First-principles data

We ran PET-MAD-S 1.6 (machine-learned potential) on Nb9TeSe5 in Fmm2, No. 42 (remark: doubtful: it includes the strain energy of another functional's geometry) and found that its formation energy is -0.68 eV/atom.
We ran rVV10 on TaGaOCl4 in C2, No. 5 and found that its formation energy is -1.71 eV/atom.
When RbNiBr3 in P63/mmc is calculated with HSE06 (remark: not the ground state), the formation energy is -1.40 eV/atom.
When an isolated sheet of SbAsTe3 in C2/m, No. 12 (1 layer) is calculated with optB86b-vdW (remark: doubtful: it includes the strain energy of another functional's geometry), the formation energy is 0.09 eV/atom.
When TaNbSn2S4Se4 in P-1, No. 2 is calculated with r2SCAN+D3(BJ), the formation energy is -0.76 eV/atom.
We ran PBEsol on GdPdSn in P-62m and found that its formation energy is -0.98 eV/atom.
When Ge2Sb2SeTe4 in Cm, No. 8 is calculated with rMS-RPBEl (remark: doubtful: it includes the strain energy of another functional's geometry), the formation energy is -0.07 eV/atom.
We ran MACE-MPA-0 (machine-learned potential) on TiVMo2N4 in P3m1, No. 156 and found that its formation energy is -0.83 eV/atom.
We ran PBEsol+D3(BJ) on SrCaAuN in Cmcm and found that its formation energy is -1.00 eV/atom.
When TaNbGe in Pnma, No. 62 is calculated with PBEsol, the formation energy is -0.46 eV/atom.
We ran WC on CoCuAl2 in Cmme, No. 67 and found that its formation energy is -0.41 eV/atom.
When Cu3AuLi16 in I4/m is calculated with MACE-MPA-0 (machine-learned potential), the formation energy is -0.08 eV/atom.
When MgSnPb3Se5 in Cm, No. 8 is calculated with r2SCAN, the formation energy is -0.76 eV/atom.
When Sr2Pt4Si3 in I-4m2 is calculated with r2SCAN, the formation energy is -0.93 eV/atom.
We ran PBEsol on a sheet of In4AlGa3S6Se2 and found that its formation energy is -0.58 eV/atom.
We ran MACE-MPA-0+D3(BJ) (machine-learned potential) on InAlCl6 in C2 and found that its formation energy is -1.54 eV/atom.